According to r2SCAN with HSE06 band edges, an O interstitial (O_i) in Sr2Sc2(B2O5)(BO3)2 (space group P-1) (remark: further charges may be stable) has a (-/0) charge transition level above the VBM of 2.17 eV, a (-/0) charge transition level below the CBM of 4.29 eV, a (2-/-) charge transition level above the VBM of 2.32 eV and a (2-/-) charge transition level below the CBM of 4.15 eV.

According to r2SCAN+rVV10, manganese disulfide (space group P63mc) has a d_interlayer (bulk) of 5.70 angstrom and a min. interlayer contact length of 3.58 angstrom.

At the r2SCAN with HSE06 band edges level, C on the P site (C_P) in BaCuSi2P3 (space group P21/m) (site 2e at 0.91 0.25 0.37) shows a (-/0) charge transition level above the VBM of 0.03 eV and a (-/0) charge transition level below the CBM of 1.10 eV.

According to r2SCAN on a learned potential's paths, diffusion of interstitial F in orthorhombic yttrium trifluoride (ion charge: -1, path: the easiest) has a migration barrier of 0.09 eV.

At the r2SCAN with HSE06 band edges level, an interstitial H atom (H_i) in high-temperature La2WO6 shows a luminescence band width at room temperature for capture of a hole by the defect with charge 0 of 0.67 eV.

At the r2SCAN+rVV10 level, the (10-11) surface of Ba3V2Se8 (space group R-3m) (ending in half a plane of Ba over BaSe, from the bulk band edges) shows an ionisation energy of 4.4 eV.

At the r2SCAN+rVV10 with HSE06 band edges level, a missing Te atom (v_Te) in CsLiHgTe2 (space group I-4m2) shows a number of unpaired electrons in the +2 charge state of 0.00, a number of unpaired electrons in the 0 charge state of 0.00, a number of unpaired electrons in the -1 charge state of 1 and a number of unpaired electrons in the -2 charge state of 0.00.

At the r2SCAN with HSE06 band edges level, a Ga antisite on the N site (Ga_N) in Ca6GaN5 (space group P63/mcm) (site 6g at 0.7 0 0.25) (remark: further charges may be stable) shows a number of unpaired electrons in the +4 charge state of 0.00, a number of unpaired electrons in the +3 charge state of 1 and a number of unpaired electrons in the +2 charge state of 0.00.

At the HSE06 level, a random solid solution of ZnO0.967S0.033 (space group P63mc) shows a calculated band-gap energy (incl. SOC) of 2.45 eV and a calculated bowing constant of the band gap of 2.79 eV.

According to r²SCAN, the (100) surface of NbFeSb (space group F-43m) (ending in half a plane of Fe over NbSb) has a calculated E_gap at the surface of 0.00 eV.

According to r²SCAN, a neutral missing Cd atom (v_Cd) in Na2SrCd2 (space group I4/mmm) (Cd-rich) has a formation enthalpy of 0.5 eV.

At the HSE06 level, a (0001) slab of MnZr(BO3)2 (space group R-3) (a half-occupied layer of Mn termination above BO3, from the bulk band edges) shows an electron affinity of 0.9 eV.